## ZrMoIr2Si2 (Pmc2_1)
DFT (PBE) results
cell volume per atom: 15 A^3/atom

## Pb2ZrTiO6 (R3m)
HSE06 hybrid DFT results
calculated min. direct gap: 4.198 eV

## ScCuMn2S4 (P4/mmm), 8 GPa
DFT (PBEsol) results
magnetic moment: 0.3 μB per atom

## RbGeI3 (Pm-3m)
DFT (PBEsol) results
formation energy from the elements: -1.0 eV per atom

## GeSe, ultrathin sheet, +1.5% equibiaxial in-plane strain
DFT (PBEsol) results
E_vac − E_VBM: 4.6 eV

## MgIr2Si (Fm-3m)
PET-OMat-S (machine-learned potential) results
cell volume per atom: 14 A^3/atom

## LiAgNiTe2 (C2/m)
r2SCAN meta-GGA results
remark: doubtful: it includes the strain energy of another functional's geometry
formation energy from the elements: -0.1 eV per atom

## Mo3P (I-42m), -0.8% uniaxial deformation along [100]
BLYP results
density of states within about 0.4 eV of the Fermi energy: 0.702 states/eV per atom